Simulation summary

crystal; symmetry; case; theory; result
AgTiF₆; No. 2; -; r2SCAN; "max. atomic moment 0.61 μ_B; Js 0.00 T; lowest energy among non-FM spin configurations, referenced to FM -5 meV per magnetic atom"
Li₃La₂V₄O₁₂; No. 65; double counting: following, bands: pbesol, kelvin: 600; PBEsol+DMFT at 600 K, paramagnetic; "DMFT bandgap Eg in the PM phase 0.0 eV; DFT+DMFT mass enhancement factor 1.96; γ per formula unit (DMFT) 47.4 mJ/(mol K²); largest screened local moment along one axis from paramagnetic DMFT 0.65 μ_B; largest unscreened (instantaneous) local moment along one axis within DMFT 1.65 μ_B"
ScNbSe₄; No. 13; -; r2SCAN+rVV10; total magnetic moment per atom 0.00 μB/atom
Ni₁₁Ir; No. 164; -; r2SCAN; "elastic shear modulus 109 GPa; modulus of elasticity 283 GPa"